1. Ba₂PbTiO₆ (No. 225): hybrid DFT (HSE06) calculated least direct gap 3.15 eV, density 7.45 g/cm³, energy above competing phases 7 meV/atom
2. Li2RuO3 (C2/m): DFT (r2SCAN) (remark: the magnetic order is undecided) largest atomic moment 0.58 μB, magnetisation 0.00 T, size of the spin polarisation at Fermi level 0.0 %, lead of parallel spins over the best other order -1 meV per magnetic atom
3. Mn3CoH5 (C2/c): DFT (r2SCAN) largest atomic moment 3.18 μB, magnetisation 0.00 T, size of the spin polarisation at Fermi level 0.0 %
4. Ba2ThS6 (P42/nmc): r2SCAN+rVV10 density 4.80 g/cm³, energy above competing phases -3 meV/atom, cohesive energy 5.21 eV/atom